Simulation summary

compound; system; functional; remark; parent bulk phase energy with the monoclinic (P21/c) bulk set to zero [meV per cation]
slab model of the orthorhombic Pca21 HfO2 (010) surface (free-standing, 2 cation layers); polar axis along c, 2 O per surface replaced by 2 F each, per 26 Å² cell; PBEsol on r2SCAN+rVV10 geometries; not checked against measurements; 60.0
free-standing (111) slab of nonpolar orthorhombic (Pbcn) ZrO2 with 5 cation layers; indexed with a = 5.0 Å, b = 5.6 Å, c = 5.2 Å, no adsorbates; r2SCAN on r2SCAN+rVV10 geometries; not checked against measurements; 125.9
a free-standing (001) film of 2 cation layers cut from monoclinic (P21/c) Hf0.5Zr0.5O2; Hf and Zr in alternate planes, bare; one-shot HSE06 on r2SCAN+rVV10 orbitals and geometries; not checked against measurements; 0.1